Formula	Space group	Case	Theory	Remark	Result
CrCo2Ge	Fm-3m	-	SevenNet-l3i5 (machine-learned potential)	-	atomic volume 11.8 A^3/atom
Cr4Al11	P-1	-	r2SCAN	-	magnetization M 0.33 Bohr magnetons per atom
GeHfO3	R3m	-	PBEsol	-	CBM effective mass 0.62 m_e
Ca-Ni-Al-Ga compound CaNi2AlGa	I-4m2	-	MACE-MPA-0 (machine-learned potential)	-	bulk elastic modulus 76 GPa
copper nickel aluminum boride Cu2NiAl2B2	Cmmm	-	SevenNet-l3i5 (machine-learned potential)	-	min. optical phonon freq. at Γ (imag. as negative) 95.82 1/cm
Nb2AlC MAX phase	P63/mmc	+3.6% shear strain between [1-100] and [11-20]	PBEsol+DMFT	-	maximum PM-phase persistent d-shell moment 0.051 μ_B; largest instantaneous d-electron local moment 1.696 μ_B; quasiparticle mass renormalisation 1.080
Ga4Al2N5P	Cm	-	SevenNet-l3i5 (machine-learned potential)	-	bulk elastic modulus 140 GPa
Mn-Fe-Ni compound Mn4Fe3Ni	Fmmm	-	vdW-DF	-	DOS within ~0.2 eV of EF 1.572 states/eV per atom; DOS spin polarization near EF 26.31 %; maximum spin magnetic moment on a single atom 2.216 μ_B
Ru-Rh-Al compound Ru3Rh3Al2	Pmmm	-	r2SCAN	-	ρ_calc 10.09 g/cm^3; ⟨dNN⟩ 2.631 angstrom; unit-cell edge length a 3.719 angstrom; b-axis lattice constant 3.723 angstrom; unit cell dimension c 7.916 angstrom; average distance from the Ru site to its 12 nearest neighbors 2.691 angstrom
Ti4MgSiC2	P-6m2	-	PET-OMAD-S (machine-learned potential)	-	elastic tensor component C44 54.91 GPa; Poisson's ratio (Hill) 0.238; longitudinal acoustic velocity (polycrystalline average) 7.240 km/s; S-wave velocity of the polycrystalline material 4.243 km/s; Debye temperature ΘD from the average sound velocity 584.4 K
V-Rh-Au compound VRhAu	I4mm	-	r2SCAN	doubtful	ρ_calc 13.00 g/cm^3; unit cell dimension c 8.724 angstrom
CoAgRu6	P2/m	-	MS0	doubtful: it includes the strain energy of another functional's geometry	formation energy from the elements 0.23 eV atom⁻¹
C4H10Se	P21	at 2 GPa	rVV10	without LO-TO splitting	highest phonon wavenumber at q = 0 (without LO–TO splitting) 3062 1/cm
LiVSe2	R3m	-	HSE06	-	calculated band gap Eg 0.85 eV
VCoFe6Pt2Ni6	Cm	-	r2SCAN	doubtful	formation energy from the elements -0.09 eV atom⁻¹
Na2Zn2AsP	P-4m2	-	PBEsol	doubtful: the gap is so narrow that the bands may be inverted	hole effective mass (harmonic mean over directions) 0.064 m_e